SiHCl₂ adsorbed on the Si-terminated NbSi₂(101̄2) surface precovered with 13.7 Si atoms/nm² (1.53 nm² surface supercell) was studied in rev-vdW-DF2 (remark: the surface itself rearranges; the layer has a lower arrangement that the search missed), where its shortest silicon-silicon bond from adsorbate to surface equals 2.34 Å, its Cl–Si bond length in the adsorbate equals 2.08 Å and its Si–H bond length in the adsorbate equals 1.49 Å.
SiH₃SiH₂SiH₂ on the Si-terminated (110) surface of Mo₃Si precovered with 14.8 F/nm² (1.35 nm² surface supercell) was studied in rev-vdW-DF2 (remark: the surface itself rearranges; the layer rearranges into a lower form than its reference; the layer has a lower arrangement that the search missed; may include a further rebuilding of the surface), where its shortest silicon-silicon bond from adsorbate to surface equals 2.62 Å, its minimum bond length from adsorbed-species silicon to surface molybdenum equals 2.67 Å, its minimum bond length from adsorbed-species hydrogen to surface molybdenum equals 1.88 Å, its maximum Si-H bond length within the adsorbate equals 1.64 Å and its longest silicon-silicon bond length in the adsorbate equals 2.37 Å.
Within rev-vdW-DF2, SiH2CH3 adsorbed on Ru/Si-terminated CsCl-type RuSi(110) precovered with 14.4 Si per nm² (0.97 nm² cell) (remark: the surface itself rearranges) is found to have a shortest silicon-silicon bond from adsorbate to surface of 2.36 Å, a C–H bond length in the adsorbate of 1.10 Å, a C–Si bond length in the adsorbate of 1.89 Å and a Si–H bond length in the adsorbate of 1.50 Å.
SiH2Cl adsorbed on Si-terminated tetragonal WSi2(112) precovered with 14.5 F per nm² (1.24 nm² cell) was studied in rev-vdW-DF2 (remark: the surface itself rearranges; the layer rearranges into a lower form than its reference; the layer has a lower arrangement that the search missed; may include a further rebuilding of the surface), where its shortest silicon-silicon bond from adsorbate to surface equals 2.44 Å, its maximum Si-H bond length within the adsorbate equals 1.49 Å and its Si–Cl bond length in the adsorbate equals 2.06 Å.
Within rev-vdW-DF2, SiI adsorbed on the Si-terminated TaSi₂(101̄2) surface precovered with 15.7 Si atoms/nm² (1.53 nm² surface supercell) (remark: the surface itself rearranges; the layer rearranges into a lower form than its reference; the layer is metastable) is found to have a shortest silicon-silicon bond from adsorbate to surface of 2.35 Å and a Si–I bond length in the adsorbate of 2.48 Å.